Computed values

We ran MACE-MPA-0 (machine-learned potential) on Al6SbP2As3 in Cm and found that its average volume per atom is 23.3 Å³ per atom.
Experiment gives bulk BiPd (orthorhombic, Cmc21) a band gap of 0 eV (a metal, no gap). We ran DFT (PBE) on the (10-10) facet of BiPd in P6_3/mmc (3.7-Å-thick slab) and found that its calculated band gap is 0.00 eV.
We ran r2SCAN meta-GGA on the (010) surface of InGaAl2Sb4 in Cm (8.8 Å film) and found that its CBM depth below vacuum is 4.03 eV.
When TiGeO4 in Cmmm is calculated with DFT (PBEsol), the unit cell dimension a is 6.401 Å, the unit cell dimension b is 6.428 Å, the c-axis length is 2.891 Å, the crystallographic density D_x is 5.150 g/cm3, the mean distance to the closest neighbouring atom is 1.912 Å and the mean Ti–neighbor distance (6 nearest neighbors) is 1.947 Å.
In experiments on bulk AlN (wurtzite, P63mc), the band gap is 6.2 eV (300 K, direct). When the (10-10) facet of aluminium nitride (5.4-Å-thick slab) is calculated with PBEsol+D3(BJ), the calculated band gap is 2.59 eV.
When the (010) facet of Li2SbNbO6 in Amm2 (13.3-Å-thick slab) is calculated with DFT (PBEsol), the surface energy γ is 0.12 J m⁻².
When Sn5Sb in Cm is calculated with DFT (PBE), the electronic density of states near the Fermi level (within about 0.2 eV) is 0.519 states/eV per atom.
When gallium incorporated on the lead sublattice (Ga(Pb)) (site 2 of 3) in Pb3ZrTi2O9 in P4mm (1 out of 6) is calculated with DFT (PBEsol) (remark: doubtful), the net spin magnetization integrated over the cell is 0.375 μ_B and the largest on-site spin moment is 0.070 μ_B.